Computed values

With rev-vdW-DF2, we obtain for ordered W₀.₅Mo₀.₅S₀.₅TeSe₀.₅ (space group Pm, no. 6) an energy of mixing from WMoSSe3 and WMoSTe3 in the Pm structure of 1.889 meV/atom.